DFT results

Within ωB97X-D3(BJ), gaseous CrCl3⁻ (quintet, anion of: chromium trichloride) is found to have a center-to-ligand d_min(Cr–Cl) of 2.267 Å, a largest Cr–Cl separation between centre and ligand of 2.293 Å, a smallest chlorine–chromium–chlorine angle of 111 ° and a maximum Cl-Cr-Cl angle of 137 °.